cubic Y2O3, Sb dopant on an Y site (SbY), charge +1, spin 1/2, on the Y site with 6 O at a mean 2.28 Å, about C3 symmetry, nucleus: Y with 6 O at 2.23 to 2.40 Å, 3.52 Å from the atom with the most spin, mean of 3 alike by hybrid DFT (HSE06) (remark: this charge is never the stable one; the isotropic part lacks core polarization) → A_iso(⁸⁹Y) -1.89 MHz, A_dip(⁸⁹Y) (A∥ = A_iso + 2A_dip) -0.16 MHz